Calculated properties

[ωB97M-V//ωB97X-D3(BJ)] gas-phase dissociation SnH2(NHMe2)⁺ → SnH(NHMe2)⁺ + H (remark: not checked against measurements): dissociation energy (T = 0 K) = 1.60 eV
[r2SCAN+rVV10] Mg-Ti co-doped wurtzite GaN with 8.33% Mg and 8.33% Ti on the cation sites, (0001) film, biaxial strain ε = 0%, one quasi-random cation arrangement in a Ga40Mg4Ti4N48 cell: density ρ = 5.641 g/cm3, effective polar phonon frequency perpendicular to c = 547 1/cm, c-axis effective polar phonon wavenumber = 508 1/cm
[HISS] SiO2/4H-SiC(11-20) interface with one nearby C atom replaced by Si, 2.0 Å into the 4H-SiC from interface 2, at a site bonded to 4 Si, Fermi level at the VBM of 4H-SiC, against Si and graphite (remark: one site in one model; not checked against measurements): defect formation energy in charge state +1 = 1.96 eV, defect formation energy in charge state 0 = 2.81 eV, defect formation energy in charge state -1 = 6.55 eV
[ωB97M-V/SMD//B3LYP-D4 with no outer waters] aqueous [Sn(C3H4N2)(OH)(H2O)]⁺, distorted trigonal pyramidal, singlet, ligand bound by 1 ring N, protonated at ring N; ligand, in any protonation state: imidazole: orbital energy of the HOMO = -9.489 eV, lowest unoccupied MO energy (orbital may be spatially diffuse) = 0.577 eV, Gibbs energy of solvation in a continuum solvent = -270.8 kJ/mol, magnitude of the dipole moment with the center of mass as origin = 7.16 D
[HSE06 on r2SCAN geometries] amorphous InGaZnO4 (a-InGaZnO4), O atom (bonded to 1 In, 1 Ga and 2 Zn; 2.82 Å from the defect) at an O vacancy holding one H (charge +1; as H on metal; the missing O was bonded to 2 In, 1 Ga and 1 Zn; nearest metals Ga at 1.7 Å, In at 2.4 Å, Zn at 2.6 Å, In at 2.8 Å and Zn at 3.2 Å) (remark: such values missed their lab check; a learned potential made the glass; the sign means little, as η is near 1): ¹⁷O NMR quadrupolar coupling parameter C_Q = 2.98 MHz
[r2SCAN with half a core hole] amorphous oxide of In and Ga in the atomic ratio 3:1, O atom (neighbours In at 2.06 Å (which has 5 O), In at 2.07 Å (6 O), In at 2.10 Å (6 O)), non-defective cell, melt-quench realization 4, spectrum broadened by 1 eV, photon energies calibrated using the experimental ZnO peak (remark: not checked against measurements; a learned potential made the glass): O K-edge absorption intensity at the top of peak 1 of 2 (as a cross section) = 1.10 Mb, σ_peak (O K-edge, 2nd of 2 peaks) = 1.00 Mb
[ωB97M-V//r2SCAN+rVV10] ZnF2(110) with one added ZnF2 unit, reaction Zn* + F* + Hacac(g) → Zn(acac)* + HF(g) at the added Zn atom (originally bonded to 5 F), 1.65 nm² cell (remark: not checked against measurements): reaction energy of ligand uptake = -0.98 eV
[r2SCAN+rVV10] bare Al2O3(0001) (α phase), reaction CCTBA → CO* + C11H10Co2O5* (dissociative adsorption), periodic surface cell, 1.37 nm² (remark: not checked against measurements): ΔE_rxn from the separated reactants to the product = -0.22 eV, ΔE_rxn from the separated reactants to the product, at the most favourable site found = -0.76 eV
[B2GP-PLYP-D3(BJ)//ωB97X-D3(BJ)] W(CO)(NH3)⁺ + CO + 2e⁻ channel in electron ionization of gas-phase W(CO)2(NH3) (remark: not checked against measurements): 0 K thermochemical limit for the reaction = 8.37 eV
[ωB97M-V//ωB97X-D3(BJ)] the gas-phase dissociation Ni(EtCp)F⁻ → Ni(EtCp)⁻ + F (remark: not checked against measurements; the double hybrid and the other functionals disagree; a ground state's spin is unsure): dissociation energy (T = 0 K) = 5.80 eV
[r2SCAN-D4//ωB97X-D3(BJ)] gas-phase dissociative electron attachment e⁻ + Sn(NHMe)(NEtMe) → Sn(NEtMe)⁻ + NHMe (remark: not checked against measurements): 0 K thermochemical limit for the reaction = 1.93 eV
[r2SCAN+rVV10] monoclinic HfO2(-111) after chlorination, carrying 2.3 terminal Cl/nm² and 6.9 bridging Cl/nm², etch step *HfCl2 + *O + HF(g) + HF(g) → *HfCl2-F + *O-H + HF(g) (HF splitting its H-F bond over HfCl2 and O, with a second HF as the proton's relay), at a site where one Hf atom starts bonded to O at 1.98, O at 2.03, O at 2.06, O at 2.17, O at 2.31, Cl at 2.42, Cl at 2.73 Å, 1.31 nm² cell (remark: not checked against measurements; a higher saddle may lie on the way; includes the strain of a crowded layer): intrinsic barrier from the adsorbed state = 1.27 eV, ETS − E_separated reactants = 0.49 eV, reverse activation energy from the adsorbed products = 0.61 eV
[HSE06 on r2SCAN geometries] GaAs in F-43m, N_As at the As core of the Lomer edge dislocation, Burgers vector 1/2⟨110⟩, line along ⟨110⟩, glide plane (001), core structure: 5/7 ring, one defect per 16.0 Å of line (remark: the same calculation in r2SCAN missed its lab check in Si; the crystal between the cell's cores is strongly sheared): binding energy to the dislocation (positive = attractive) at a Fermi level 0.28 eV above the VBM = 1.80 eV, binding energy to the dislocation (positive = attractive) at a Fermi level 0.69 eV above the VBM = 1.80 eV
[rev-vdW-DF2] OSiO* → SiO* + O* on Ir(211) (remark: this method missed its lab check): forward activation barrier from the adsorbed reactant = 1.33 eV
[HSE06 on r2SCAN geometries] non-crystalline In–Ga–Zn oxide with [In]:[Ga]:[Zn] = 3:2:1, O atom (of a hydroxyl; neighbours Ga at 2.05 Å (which has 6 O), In at 2.26 Å (5 O), In at 2.54 Å (5 O); H at 0.984 Å; 0.98 Å from the defect) at interstitial H (charge +1; as a hydroxyl; nearest metals Ga at 2.4 Å, In at 2.6 Å, Zn at 2.6 Å, Ga at 2.8 Å and In at 3.1 Å) (remark: such values missed their lab check; a learned potential made the glass): ¹⁷O NMR quadrupolar coupling parameter C_Q = -5.19 MHz, EFG asymmetry parameter η = 0.59
[r2SCAN-D4/SMD//B3LYP-D4] Si–Cl bond cleavage by F⁻ in SiH(SiH3)2–Cl (a cluster model of halogen-etched silicon) in aqueous solution, with 3 extra explicit water molecules and 1 M etchant, via an associative route (remark: this method missed its lab check): ΔG of the reactant complex vs. separated reactants (25 °C) = 32.4 kJ/mol, ΔGIM relative to the sum of the isolated reactants (adduct intermediate, T = 25 °C) = -25.5 kJ/mol, free energy of the product complex with respect to the isolated reactants at 25 °C = -30.9 kJ/mol